DFT results

r²SCAN predicts that ordered RhSi0.5Ge0.5 (No. 26) (3/3 superlattice) has an avg. distance from Si to its 8 NNs of 2.508 Å.